Simulation summary

| Crystal | Symmetry | Case | Theory | Remark | Result |
|---|---|---|---|---|---|
| Si2 on the Al/Ir-terminated (110) surface of IrAl | - | - | RPBE//rev-vdW-DF2 | the same calculation in rev-vdW-DF2 missed its lab check | formation energy (against SiH4(g) and H2(g)) -0.52 eV |
| RuSi | Pm-3m, no. 221 | W_{Si} | RPBE + defect scattering theory | not checked against measurements; spin-orbit coupling would change it | residual resistivity in the dilute limit 15.0 μΩ cm per at.% |
| gaseous GaH2Ph⁻ | - | doublet, anion of: dihydrido(phenyl)gallium | ωB97X-D3(BJ) | - | Ga-H distance (center to ligand) 1.612 Å; Ga-C distance (center to ligand) 2.011 Å; C-Ga-H angle 111 degrees; H-Ga-H angle 115 degrees |
| α-quartz SiO2(0001) with 9.7 geminal silanols per nm², following Cl-for-OH substitution at 6.3 per nm² | - | cell area 1.44 nm² | r2SCAN+rVV10 | - | mean Bader charge (added Cl bonded to 1 Si) -0.77 e; mean Cl-Si bond length (added Cl bonded to 1 Si) 2.031 Å |
| Ruddlesden-Popper Sr2TiO4 | - | stress-free, space group I4/mmm, the ideal Ruddlesden-Popper cell's axes a ≤ b, single domain at 0 K and fixed strain | GGA-PBEsol | the same calculation in r2SCAN+rVV10 missed its lab check | static permittivity along a 87.5; static permittivity along b 87.5; static permittivity along c 19.8 |
| Te-substituted Pca2₁ HfO2, 3.12% of cation sites | - | fully relaxed, single Hf31TeO64 SQS | HSE06 hybrid DFT | - | mean static permittivity (at fixed strain) 21.5; static permittivity along the long axis a (at fixed strain) 19.5; static permittivity along b (at fixed strain) 23.3; static permittivity along the polar axis c (at fixed strain) 21.7 |
| bond scission in a free Cu(CO)3 molecule to form Cu(CO)2 and CO | - | - | r2SCAN-D4//ωB97X-D3(BJ) | not checked against measurements | bond dissociation energy at 0 K 1.24 eV |
| gas-phase dissociative ionization e⁻ + Ge(tBu)Cl3 → Ge(tBu)Cl2⁺ + Cl + 2 e⁻ | - | - | r2SCAN-D4//ωB97X-D3(BJ) | not checked against measurements | thermochemical threshold energy at 0 K 11.31 eV |
| product complex of the gas-phase ligand exchange TiCl4 + Al(N(CH3)2)3 → Ti(N(CH3)2)Cl3 + Al(N(CH3)2)2Cl | - | multiplicity = 1 | ωB97M-V//ωB97X-D3(BJ) | not checked against measurements | enthalpy at 298 K relative to the separated reactants -207.0 kJ/mol |
| InGaZnO4 in the amorphous phase | - | O atom (bonded to 1 In, 1 Ga and 1 Zn; 2.61 Å from the defect) at an O vacancy holding two H (charge +2; as one H on metal and a hydroxyl; the missing O was bonded to 2 In, 1 Ga and 1 Zn; nearest metals In at 2.0 Å, Zn at 2.1 Å, Ga at 2.3 Å, In at 2.8 Å and Zn at 3.2 Å) | LAK on r2SCAN geometries | such values missed their lab check; a learned potential made the glass | quadrupole coupling C_Q of ¹⁷O 4.14 MHz |
| clean (100)-oriented TiN surface | - | TiCl4 adsorbed on a full inhibitor layer of aniline (bound by aniline → C6H6N* + ½ H2; 4.5 per nm²), 1.78 nm² supercell, gas pressure 10 Pa | transition-state theory on rev-vdW-DF2//r2SCAN+rVV10 | not checked against measurements; its electronic state is in doubt; the adsorbed precursor has a lower state, perhaps behind a barrier; with estimated vibrations | log10 of the equilibrium fractional coverage by the intact molecule, ignoring reactions (250 °C) -9.4 |
| amorphous Ga-Zn oxide (Ga:Zn = 5:1) | - | Ga atom (bonded to 5 O at 1.86 to 2.08 Å), defect-free, quenched sample 2 | r2SCAN meta-GGA | such values missed their lab check; a learned potential made the glass | quadrupole coupling C_Q of ⁷¹Ga -17.2 MHz; field-gradient asymmetry η 0.75 |